Calculated properties

[r2SCAN+rVV10] α-cristobalite SiO2(101) with 4.9 single silanols per nm², band of the O-H stretch of weakly hydrogen-bonded OH bonded to Si (the higher in wavenumber of 2 such; 2 modes per cell) at the reacting site before the step O-H* + Si(nPr)Cl3 → O-SiCl3* + C3H8, 1.6 nm² cell (remark: not checked against measurements): per-cell infrared absorption intensity for light polarized normal to the surface = 8.9 km/mol
[DFT (PBEsol)] bare Ir(111) surface, band of the symmetric Si-C stretch of CH3 bonded to Si (one mode per cell) at the reacting site after the step SiMe3* → SiMe2* + Me* (earlier: SiMe3(NMe2) dissociates at its bond to NMe2), 1.0 nm² cell (remark: not checked against measurements; the product may have lower forms): per-cell infrared absorption intensity for light polarized normal to the surface = 11 km/mol